Simulation summary

[r²SCAN] LaY5In6 (Immm): number of 5d electrons per lanthanum atom in filled states = 2.4, EF-referenced center of mass of the occupied La 5d partial DOS = -1.98 eV, number of 4f electrons per lanthanum atom in filled states = 0.1, EF-referenced center of mass of the occupied La 4f partial DOS = -1.14 eV, number of 4d electrons per yttrium atom in filled states = 2.1, EF-referenced center of mass of the occupied Y 4d partial DOS = -2.00 eV
[r²SCAN] tetragonal IrPdAs (No. 129): number of 5d electrons per iridium atom in filled states = 7.9, EF-referenced center of mass of the occupied Ir 5d partial DOS = -3.52 eV, number of 4d electrons per palladium atom in filled states = 9.3, EF-referenced center of mass of the occupied Pd 4d partial DOS = -2.74 eV, number of 4s electrons per arsenic atom in filled states = 1.6, EF-referenced center of mass of the occupied As 4s partial DOS = -12.55 eV